Compound & Symmetry & System & Method & Electron work function [eV] \\
\hline
LuWO4 & P2/c & (010) surface, 11.0 Å film & r²SCAN & 3.55 \\